First-principles data

the gas-phase ion-pair formation e⁻ + Mo(C2H4) → Mo⁻ + C2H4⁺ + e⁻ | B2GP-PLYP-D3(BJ)//ωB97X-D3(BJ) (remark: not checked against measurements) | reaction threshold energy from thermochemistry at 0 K: 10.59 eV
gas-phase dissociative electron attachment e⁻ + RhCp(CO)(NMe3) → Rh(CO)(NMe3)⁻ + Cp | r²SCAN-D4//ωB97X-D3(BJ) (remark: not checked against measurements) | reaction threshold energy from thermochemistry at 0 K: 2.08 eV